When CdPt4PdSb [#123] is calculated with HSE12s, the density of states within about 0.2 eV of the Fermi level is 0.254 states/eV per atom.
We ran r²SCAN on Zn6NSbBi2 [#225] (remark: doubtful) and found that its density of states within about 0.2 eV of the Fermi level is 0.418 states/eV per atom.
When Sr2Cu2GaGe3 [Amm2] is calculated with optB88-vdW, the density of states within about 0.2 eV of the Fermi level is 0.456 states/eV per atom.
When Ba2Rh2Zn [#15] is calculated with PBEsol, the density of states within about 0.2 eV of the Fermi level is 0.416 states/eV per atom and the energy relative to the R-3m structure is 17.00 meV/atom.
When CaCrS2 [#129] is calculated with r²SCAN, the density of states within about 0.2 eV of the Fermi level is 0.127 states/eV per atom, the spin polarisation near the Fermi level is 95.04 % and the largest spin moment on one atom is 3.613 μB.
When CdSnSTe [#119] is calculated with HSE03, the density of states within about 0.2 eV of the Fermi level is 0.149 states/eV per atom.
We ran PBEsol+SOC on YMnPtP2 [#119] and found that its density of states within about 0.2 eV of the Fermi level is 0.503 states/eV per atom.
We ran HSE06 on Pt4Ag3Sn [#139] ((110) plane strained biaxially by +2.4%, remaining dimensions unchanged) (remark: doubtful: the k-mesh, or the interpolation on it, may be too coarse) and found that its density of states within about 0.2 eV of the Fermi level is 0.325 states/eV per atom.
We ran PBEsol+SOC on BaLaFe2O6 [#123] and found that its density of states within about 0.2 eV of the Fermi level is 0.359 states/eV per atom, its largest spin moment on one atom is 2.873 μB and its largest orbital moment on one atom, in size is 0.049 μB.
We ran vdW-DF-cx on Sr2FeTaO6 [#123] ((001) plane strained biaxially by +3%, remaining dimensions unchanged) and found that its density of states within about 0.2 eV of the Fermi level is 0.284 states/eV per atom, its spin polarisation near the Fermi level is -43.28 %, its largest spin moment on one atom is 3.413 μB, its energy relative to the unstrained cell is 28.10 meV/atom and its mean in-plane stress, positive in tension is 11.00 GPa.
We ran BEEF-vdW on Ti2CuAl2 [R3m] (+2% uniaxial strain along [0001]) and found that its density of states within about 0.2 eV of the Fermi level is 0.877 states/eV per atom.
We ran OFR2 on SrMgNi4Sn2 [#166] (with the lattice vectors of SrMgPd4Sn2) (remark: doubtful: a control may not isolate what it is meant to, or may not be quite as described) and found that its density of states within about 0.2 eV of the Fermi level is 0.654 states/eV per atom.
When Sr2CdGeN [#11] is calculated with HSE06, the density of states within about 0.2 eV of the Fermi level is 0.360 states/eV per atom.
We ran r²SCAN on Cr2GaC MAX phase [P63/mmc] (-1% biaxial strain in the (0001) plane) and found that its density of states within about 0.2 eV of the Fermi level is 0.682 states/eV per atom, its energy relative to the unstrained cell is 2.458 meV/atom and its mean in-plane stress, positive in tension is -3.770 GPa.
When PtCu3 [Pm-3m] (-3% uniaxial strain along [110]) is calculated with PBEsol, the density of states within about 0.2 eV of the Fermi level is 0.464 states/eV per atom, the energy relative to the unstrained cell is 6.978 meV/atom and the uniaxial stress, positive in tension is -6.435 GPa.
We ran r²SCAN on Ga5N3As2 [I4/mmm] and found that its density of states within about 0.2 eV of the Fermi level is 0.310 states/eV per atom.